We ran r²SCAN-D4/SMD//B3LYP-D4 with no outer waters and a literature proton hydration energy on the aqueous half-reaction [MoO(OH)3(H2O)] + H2O + e⁻ ⇌ [Mo(OH)5(H2O)]⁻ (remark: the same calculation in ωB97M-V/SMD missed its lab check; the method's mean absolute error on like measurements is 0.26 V) and found that its standard potential E° vs. SHE is -1.32 V.
When the reaction MoO2Cl2 → MoO2Cl* + Cl* at a full inhibitor layer of 3-hexyne (bound by hexyne → C6H9* + H*; 2.6 per nm²), less one molecule per cell, on bare C54-TiSi2(001) (1.57 nm² cell) is calculated with r²SCAN+rVV10 (remark: the slab has a lower form), the transition-state Bader charge of the reacting Ti atom is 1.39 e, the transition-state Bader charge of the reacting Si atom is -0.58 e, the transition-state Bader charge of the reacting Mo atom is 1.86 e and the transition-state Bader charge of the reacting Cl atom is -0.63 e.
We ran HSE06 on r²SCAN geometries on a Ga atom (neighbours O at 1.80, 1.85, 1.85 and 1.88 Å; nearest metal Zn at 2.94 Å; 2.54 Å from the defect) at interstitial H (charge 0; as H on metal; nearest metals Zn at 1.7 Å, Zn at 1.7 Å, Ga at 2.5 Å, Zn at 2.9 Å and In at 3.4 Å) in a-In–Ga–Zn–O with cation ratio In:Ga:Zn = 1:3:6 (remark: a learned potential made the glass; the structure isn't a minimum in HSE06; this form is never the stable one in HSE06) and found that its s contribution to the local spin moment in the PAW sphere is -0.002 electrons, its α minus β p-electron population in the atom's PAW sphere is -0.003 electrons and its d spin density integrated over the atom's PAW sphere is -0.001 electrons.
We ran harmonic transition-state theory on r²SCAN+rVV10//rev-vdW-DF2 on the reaction CH3NHCHCH2* → CH3NHCCH2* + H* on Rh(111) (remark: the same calculation in rev-vdW-DF2 missed its lab check on barriers; the slab's lower magnetic state isn't used) and found that its log10 of the forward rate constant in s⁻¹ at 200 °C is 8.4, its log10 of the forward rate constant in s⁻¹ at 300 °C is 9.2, its log10 of the forward rate constant in s⁻¹ at 400 °C is 9.8, its log10 of the reverse rate constant in s⁻¹ at 300 °C, per site at unit coverages is 7.4 and its log10 of the probability of reaction per surface impingement from the gas at 300 °C is 0.0.